First-principles data

orthorhombic SnSi5 (space group Imm2) by PET-OMAD-S (machine-learned potential) -> lowest optical phonon frequency at Γ (imaginary shown as negative) 80.90 cm^-1, κl,avg (300 K) 29.16 W/m-K, isotopically pure lattice thermal conductivity κ_pure at 300 K, averaged over x, y and z 31.01 W/m-K
RhSn2 (space group I4/mcm), +2% biaxial strain in the (001) plane by HISS -> lowest optical phonon frequency at Γ (imaginary shown as negative) 79.57 cm^-1
trigonal Cd5HgSe4Te2 (space group P3m1) by Stillinger-Weber (force field) -> lowest optical phonon frequency at Γ (imaginary shown as negative) 27.91 cm^-1
cubic InAlO3 (space group Pm-3m) by PBEsol -> lowest optical phonon frequency at Γ (imaginary shown as negative) -313.1 cm^-1
triclinic SrInF5 (space group P-1) by PET-MAD-S 1.6 (machine-learned potential) -> lowest optical phonon frequency at Γ (imaginary shown as negative) -135.1 cm^-1
orthorhombic Hf3SnO8 (space group Immm) by r²SCAN -> lowest optical phonon frequency at Γ (imaginary shown as negative) 65.02 cm^-1, mean high-frequency relative permittivity 4.278, directionally averaged long-wavelength refractive index 2.068
monoclinic Na2AcLuSe4 (space group P2/m) by PBEsol -> lowest optical phonon frequency at Γ (imaginary shown as negative) 47.09 cm^-1, mean high-frequency relative permittivity 6.036, directionally averaged long-wavelength refractive index 2.457
Pb4Zn2Se5Te (space group P-3m1) by MACE-MPA-0 (machine-learned potential) -> lowest optical phonon frequency at Γ (imaginary shown as negative) -50.03 cm^-1
SnS2 (space group R-3m), +1.5% uniaxial strain along [1-100] by HSE06+D3(BJ) -> lowest optical phonon frequency at Γ (imaginary shown as negative) 27.70 cm^-1
trigonal TaMoSiC3 (space group P3m1) by r²SCAN -> lowest optical phonon frequency at Γ (imaginary shown as negative) 86.71 cm^-1
cubic CoZnSb (space group F-43m) by HSE06 -> lowest optical phonon frequency at Γ (imaginary shown as negative) 159.1 cm^-1
tetragonal Cd2SnSiSb4 (space group I-42m) by MACE-MPA-0 (machine-learned potential) -> lowest optical phonon frequency at Γ (imaginary shown as negative) 33.40 cm^-1